Calculated properties

Formula	Case	Theory	Remark	Result
amorphous indium-zinc oxide (2:1 In:Zn)	O atom (neighbours Zn at 2.00 Å (which has 4 O), In at 2.19 Å (6 O), In at 2.27 Å (6 O), In at 2.28 Å (6 O)), defect-free, quenched sample 6, 1 eV broadening, energy scale calibrated to ZnO's measured peak	LAK with a full core hole on r2SCAN geometries	such values missed their lab check; a learned potential made the glass	onset of the O K-edge absorption (where the cross-section reaches 0.25 Mb) 531.56 eV; centroid of the O K-edge absorption (over 528 to 548 eV) 538.12 eV; peak energy of the O K-edge absorption (1st of 2 peaks) 533.6 eV; peak energy of the O K-edge absorption (2nd of 2 peaks) 537.2 eV
amorphous gallium-zinc oxide (5:1 Ga:Zn)	O atom (neighbours Ga at 1.87 Å (which has 4 O), Ga at 1.88 Å (5 O), Ga at 1.89 Å (4 O); 2.45 Å from the defect) at an O vacancy (charge 0; the missing O was bonded to 2 Ga and 1 Zn; nearest metals Ga at 1.3 Å, Zn at 1.8 Å, Ga at 2.4 Å, Ga at 2.9 Å and Zn at 3.5 Å), 1 eV broadening, energy scale calibrated to ZnO's measured peak	r2SCAN with a full core hole	such values missed their lab check; a learned potential made the glass	onset of the O K-edge absorption (where the cross-section reaches 0.25 Mb) 532.97 eV; centroid of the O K-edge absorption (over 528 to 548 eV) 538.81 eV; peak energy of the O K-edge absorption (1st of 2 peaks) 535.0 eV; peak energy of the O K-edge absorption (2nd of 2 peaks) 539.0 eV
amorphous gallium-zinc oxide (2:1 Ga:Zn)	O atom (of a hydroxyl; neighbours Zn at 1.89 Å (which has 4 O), Zn at 1.89 Å (4 O); H at 0.992 Å; 0.99 Å from the defect) at interstitial H (charge +1; as a hydroxyl; nearest metals Zn at 2.3 Å, Ga at 2.4 Å, Zn at 2.5 Å, Ga at 2.7 Å and Ga at 3.2 Å), 1 eV broadening, energy scale calibrated to ZnO's measured peak	r2SCAN with half a core hole	such values missed their lab check; a learned potential made the glass; includes a lasting rearrangement of the glass	onset of the O K-edge absorption (where the cross-section reaches 0.25 Mb) 533.42 eV; centroid of the O K-edge absorption (over 528 to 548 eV) 540.44 eV; peak energy of the O K-edge absorption (1st of 3 peaks) 535.8 eV; peak energy of the O K-edge absorption (2nd of 3 peaks) 538.1 eV; peak energy of the O K-edge absorption (3rd of 3 peaks) 540.7 eV
amorphous InGaZnO_x (In/Ga/Zn molar ratio 1/3/2)	O atom (neighbours Ga at 1.86 Å (which has 4 O), Ga at 1.91 Å (4 O), Ga at 1.93 Å (4 O)), defect-free, quenched sample 5, 1 eV broadening, energy scale calibrated to ZnO's measured peak	LAK with a full core hole on r2SCAN geometries	such values missed their lab check; a learned potential made the glass	onset of the O K-edge absorption (where the cross-section reaches 0.25 Mb) 532.98 eV; centroid of the O K-edge absorption (over 528 to 548 eV) 538.70 eV; peak energy of the O K-edge absorption (1st of 3 peaks) 534.8 eV; peak energy of the O K-edge absorption (2nd of 3 peaks) 537.5 eV; peak energy of the O K-edge absorption (3rd of 3 peaks) 543.9 eV
amorphous indium-zinc oxide (1:2 In:Zn)	O atom (neighbours Zn at 1.93 Å (which has 4 O), Zn at 1.94 Å (4 O), Zn at 1.99 Å (4 O), Zn at 2.00 Å (4 O)), defect-free, quenched sample 6, 1 eV broadening, energy scale calibrated to ZnO's measured peak	LAK with a full core hole on r2SCAN geometries	such values missed their lab check; a learned potential made the glass	onset of the O K-edge absorption (where the cross-section reaches 0.25 Mb) 532.36 eV; centroid of the O K-edge absorption (over 528 to 548 eV) 538.66 eV; peak energy of the O K-edge absorption (1st of 2 peaks) 534.4 eV; peak energy of the O K-edge absorption (2nd of 2 peaks) 536.4 eV
amorphous In-Zn oxide (In:Zn = 1:3)	O atom (neighbours Zn at 1.85 Å (which has 3 O), Zn at 1.89 Å (4 O), Zn at 1.89 Å (4 O); 3.74 Å from the defect) at an O vacancy (charge 0; the missing O was bonded to 1 In and 3 Zn; nearest metals Zn at 1.8 Å, Zn at 1.9 Å, In at 2.2 Å, Zn at 2.8 Å and Zn at 3.4 Å), 1 eV broadening, energy scale calibrated to ZnO's measured peak	LAK with a full core hole on r2SCAN geometries	such values missed their lab check; a learned potential made the glass	onset of the O K-edge absorption (where the cross-section reaches 0.25 Mb) 531.60 eV; centroid of the O K-edge absorption (over 528 to 548 eV) 538.62 eV; peak energy of the O K-edge absorption (1st of 4 peaks) 534.6 eV; peak energy of the O K-edge absorption (2nd of 4 peaks) 536.8 eV; peak energy of the O K-edge absorption (3rd of 4 peaks) 540.0 eV; peak energy of the O K-edge absorption (4th of 4 peaks) 544.1 eV
amorphous indium-gallium oxide (1:1 In:Ga)	O atom (of a hydroxyl; neighbours Ga at 1.95 Å (which has 5 O), In at 2.16 Å (5 O); H at 0.975 Å; 0.98 Å from the defect) at interstitial H (charge +1; as a hydroxyl; nearest metals Ga at 2.4 Å, Ga at 2.4 Å, In at 2.8 Å, In at 2.9 Å and Ga at 3.0 Å), 1 eV broadening, energy scale calibrated to ZnO's measured peak	r2SCAN with a full core hole	such values missed their lab check; a learned potential made the glass; includes a lasting rearrangement of the glass	onset of the O K-edge absorption (where the cross-section reaches 0.25 Mb) 533.36 eV; centroid of the O K-edge absorption (over 528 to 548 eV) 539.62 eV; peak energy of the O K-edge absorption (1st of 2 peaks) 535.1 eV; peak energy of the O K-edge absorption (2nd of 2 peaks) 540.3 eV
amorphous phase of InGaZnO4 (3 K/ps quench)	O atom (neighbours Ga at 1.88 Å (which has 4 O), Ga at 1.88 Å (5 O), In at 2.07 Å (5 O); 3.93 Å from the defect) at an O vacancy (charge 0; the missing O was bonded to 2 In, 1 Ga and 1 Zn; nearest metals Zn at 1.5 Å, In at 1.9 Å, Ga at 2.1 Å, In at 3.0 Å and Ga at 3.6 Å), 1 eV broadening, energy scale calibrated to ZnO's measured peak	r2SCAN with half a core hole	such values missed their lab check; a learned potential made the glass; includes a lasting rearrangement of the glass	onset of the O K-edge absorption (where the cross-section reaches 0.25 Mb) 532.28 eV; centroid of the O K-edge absorption (over 528 to 548 eV) 539.07 eV; peak energy of the O K-edge absorption (1st of 2 peaks) 537.4 eV; peak energy of the O K-edge absorption (2nd of 2 peaks) 546.6 eV